Formula; System; Method; Remark; Result
amorphous InGaZnO4; "Zn atom (bonded to 5 O; 2.91 Å from the defect) at interstitial H (charge -1; as a hydroxyl; nearest metals Ga at 2.7 Å, In at 2.8 Å, In at 2.8 Å, Zn at 2.9 Å and In at 2.9 Å)"; LAK on r2SCAN geometries; "such values missed their lab check; a learned potential made the glass; it may ionize in a larger cell; metals trap two of the electrons, and in HSE06 such forms are almost never as stable as charge +1"; ⁶⁷Zn quadrupole coupling C_Q (eQV_zz/h) -24.6 MHz
a-InZnO (In:Zn = 2:1); "Zn atom (bonded to 4 O; 3.13 Å from the defect) at interstitial H (charge +1; as a hydroxyl; nearest metals Zn at 2.4 Å, Zn at 2.5 Å, In at 2.6 Å, In at 2.7 Å and In at 2.9 Å)"; r2SCAN meta-GGA; "such values missed their lab check; a learned potential made the glass"; "⁶⁷Zn quadrupole coupling C_Q (eQV_zz/h) 17.1 MHz; asymmetry parameter η of the electric field gradient tensor 0.74"